LiCdPS4 (I-4), on the lattice of LiCdPSe4 by DD-RSH-CAM → theoretical smallest direct gap 5.147 eV